Computed values

Within HSE, Ag3ZrF7 (space group R3m) is found to have an absorption edge at α = 10 μm⁻¹ of 4.437 eV, a reflectivity R(λ = 589 nm) of 6.552 %, a refractive index n (λ = 589 nm) of 1.688, an imaginary refractive index (589 nm) of 0.000, a refractive index n (λ = 193 nm) of 1.884 and an imaginary refractive index (193 nm) of 0.167.
Within LDA, Mn2CoSn (space group F-43m) is found to have a cell volume per atom of 12 A^3/atom.
Au12Zn3Cu (space group Im-3m) (+2.4% biaxial strain in the (001) plane) was studied in GGA-PBEsol, where its cell volume per atom equals 16 A^3/atom.
AuCu3-type uranium trialuminide was studied in GGA-PBEsol (remark: not the ground state), where its min. optical phonon freq. at Γ (imag. as negative) equals 185.9 cm⁻¹.
Within HSE, Pt9AuSn2 (space group P4/mmm) (+1% biaxial strain in the (001) plane) is found to have a density of electronic states g(E) within roughly 0.4 eV on either side of the Fermi level of 0.627 states/eV per atom and an average in-plane stress (tensile positive) of 1.333 GPa.
Mg7MnO8 (space group P4/mmm) (+1% uniaxial strain along [110], other dimensions held) was studied in r²SCAN, where its calculated energy band gap equals 1.0 eV.
Within GGA-PBEsol, V2OF5 (space group C2) (-3.6% biaxial strain in the (001) plane) is found to have a total magnetic moment per atom of 0.4 μB per atom.
CuNiO2 (space group C2/m) (spins parallel) was studied in r²SCAN, where its maximum site-projected spin moment equals 1.530 μ_B.
Within GGA-PBEsol, BeCd3SeTe3 (space group Amm2) is found to have a bulk elastic modulus of 47 GPa.
Within r2SCAN+D3(BJ), TiSn2Te6 (space group R-3) (R3 order with 33% unlike pairs) is found to have an E_f of -0.3 eV/atom.
ordered In0.25Al0.75Sb0.25As0.75 (space group Pmm2) was studied in GGA-PBEsol (remark: without LO-TO splitting), where its ω_max(Γ) equals 359 cm⁻¹.
ordered Ga0.25Al0.75P (space group Pmm2) (-0.75% biaxial strain in the (100) plane) was studied in GW (G₀W₀@r2SCAN), where its calculated lowest direct bandgap equals 2.407 eV.
Within AM05, IrNi5 (space group P-62m) is found to have a density of electronic states g(E) within roughly 0.2 eV on either side of the Fermi level of 1.600 states/eV per atom, a spin polarization P close to the Fermi level of -54.20 % and a maximum site-projected spin moment of 0.702 μ_B.
TaRu3O8 (space group R-3) was studied in r²SCAN, where its density of electronic states g(E) within roughly 0.4 eV on either side of the Fermi level equals 0.668 states/eV per atom.
CoAgCu6 (space group P2/m) was studied in HSE, where its density of electronic states g(E) within roughly 0.2 eV on either side of the Fermi level equals 0.225 states/eV per atom, its spin polarization P close to the Fermi level equals -2.46 % and its maximum site-projected spin moment equals 2.328 μ_B.
Cd3Zn3S2Se4 (space group Pm) (+1.6% biaxial strain in the (001) plane) was studied in GGA-PBEsol, where its direction-averaged hole mass m_h (harmonic mean) equals 0.249 m_e, its E_strain equals 3.539 meV atom⁻¹ and its average in-plane stress (tensile positive) equals 1.612 GPa.